DFT results

HSE06 on r2SCAN geometries predicts that an O atom (bonded to 2 Ga and 2 Zn; to 1 Ga and 2 Zn without the defect; 2.61 Å from the defect) at an O vacancy holding one H (charge +1; as H on metal; the missing O was bonded to 2 Ga and 2 Zn; nearest metals Zn at 1.7 Å, Ga at 1.7 Å, Ga at 2.3 Å, Zn at 2.6 Å and Zn at 3.6 Å) in non-crystalline InGaZnO4 (remark: such values missed their lab check; a learned potential made the glass) has a ¹⁷O C_Q of 3.72 MHz.